| Crystal | Symmetry | Case | Method | Remark | Substitution energy [eV] |
|---|---|---|---|---|---|
| tetragonal Co3 Hf2 Zr1 | P4/mmm | Ni dopant on a Co site (14-fold site), 1 out of 12 | DFT-PBEsol | - | -0.13 |
| orthorhombic Ag1 F4 Pt1 | Fmmm | Hg dopant on an Ag site, 1 out of 4 | MACE-MPA-0 (machine-learned potential) | - | -0.56 |
| cubic Al2 Rh1 Ru1 | Fm-3m | Ir dopant on a Rh site, 1 out of 8 | DFT-PBEsol | - | 0.24 |
| cubic BaMoO3 | - | Sc dopant on a Mo site, 1 out of 8 | DFT-HSE06 | doubtful: it includes the strain energy of another functional's geometry | -5.40 |
| trigonal Nb1 S5 Te3 W3 | P3m1 | P dopant on a S site (site 3 of 5), 1 out of 15 | PET-OMat-S (machine-learned potential) | doubtful: it includes the strain energy of another functional's geometry | 1.13 |
| tetragonal Au1 Cu2 Ge1 Te4 | I-42m | S dopant on a Te site, 1 out of 16 | DFT-HSE06 | doubtful: it includes the strain energy of another functional's geometry | -0.03 |
| Ca2Rh4NiB4 | Fmmm | Cu substituting for Rh (site 1 of 2), 1 in 12 | DFT-PBEsol | - | 1.56 |
| cubic Nb1 Ti1 V4 | F-43m | Ta dopant on a Nb site, 1 out of 4 | DFT-PBEsol | - | -0.15 |
| tetragonal Ag1 Al1 Mg2 Te4 | I-42m | Cd dopant on an Al site, 1 out of 5 | DFT-PBEsol | - | 1.11 |
| L12 Pt3Ag | Pm-3m | vanadium dopant on an Ag site, 1 out of 8 | DFT-PBEsol | doubtful | -2.37 |
| eta-carbide-type Ti4Ni2O | - | Hf dopant on a Ti site (16-fold site), 1 out of 16 | DFT-HSE06 | doubtful | 0.16 |
| LaAgZn2 | Fm-3m | Sn substituting for Zn, 1 in 16 | rMS-RPBEl | doubtful: it includes the strain energy of another functional's geometry | -0.40 |
| tetragonal As1 Ni2 P1 Rh2 | P4mm | Sb dopant on an As site, 1 out of 4 | DFT-HSE06 | doubtful: it includes the strain energy of another functional's geometry | 0.70 |
| triclinic Mo3 Se7 Te1 Ti1 | P1 | Bi dopant on a Se site (site 3 of 7), 1 out of 14 | r2SCAN+D3(BJ) | - | 2.14 |
| tetragonal In9 Mg2 Sn1 | P4/mmm | Cu dopant on a Mg site, 1 out of 4 | DFT (LDA) | doubtful: it includes the strain energy of another functional's geometry | 0.66 |
| orthorhombic Si6 Ta1 Ti2 | C222 | Nb dopant on a Ta site, 1 out of 4 | SevenNet-l3i5 (machine-learned potential) | - | -0.26 |
| hexagonal B3 Re1 U1 | P6_3/mmc | Zr dopant on a U site, 1 out of 6 | PET-OMat-S (machine-learned potential) | - | -0.13 |
| tetragonal Se2 Zr1 | P4/nmm | Bi dopant on a Se site (8-fold site), 1 out of 16 | DFT-PBEsol | - | 2.06 |
| tetragonal Ag1 Al3 As2 Te2 | P-4m2 | Cd dopant on an Ag site, 1 out of 4 | DFT-r2SCAN | - | 0.74 |
| rhombohedral C1 Hf2 Se1 | R3m | Zr dopant on a Hf site (site 1 of 2), 1 out of 14 | DFT-r2SCAN | - | -0.22 |
| hexagonal C2 Se1 Sn1 V4 | P-6m2 | P dopant on a C site, 1 out of 8 | DFT (LDA) | doubtful: it includes the strain energy of another functional's geometry | 0.42 |
| MgZr4InC2 | P-6m2 | Si substituting for In, 1 in 4 | DFT-r2SCAN | - | 0.29 |
| tetragonal S2 Sn1 | I4_1/amd | Pb dopant on a Sn site, 1 out of 8 | DFT-r2SCAN | - | 1.29 |
| monoclinic Mo4 S6 Se4 Ta1 | Cm | Bi dopant on a Se site (site 2 of 4), 1 out of 8 | HSE06+D3(BJ) | - | 2.13 |
| chalcopyrite CdSiAs2 | - | Ag dopant on a Si site, 1 out of 8 | DFT-HSE06 | doubtful: it includes the strain energy of another functional's geometry | 2.92 |
| monoclinic Au4 Ti1 | C2/m | Sn dopant on an Au site, 1 out of 24 | DFT-PBEsol | - | 1.13 |
| orthorhombic Li1 Mn1 O4 | Cmcm | Na dopant on a Li site, 1 out of 8 | DFT-PBEsol | - | 0.31 |
| trigonal Mo3 S7 Sn1 Te1 | P3m1 | Cr dopant on a Mo site (site 1 of 3), 1 out of 9 | SevenNet-0 (machine-learned potential) | doubtful: it includes the strain energy of another functional's geometry | 1.48 |
| orthorhombic B4 Ca2 Ir5 | Fmmm | Au dopant on an Ir site (site 3 of 3), 1 out of 15 | PET-OMat-S (machine-learned potential) | - | 2.05 |
| monoclinic Ca2 Ir1 La2 | P2/m | Ag dopant on an Ir site, 1 out of 6 | DFT-PBEsol | - | 1.84 |
| tetragonal Ag1 Cu8 | I4/mmm | In dopant on an Ag site, 1 out of 5 | DFT-PBEsol | - | -0.13 |
| monoclinic Cu2 Ge1 Hg1 Se2 Te2 | C2 | Tl dopant on a Hg site, 1 out of 4 | DFT-HSE06 | - | 0.57 |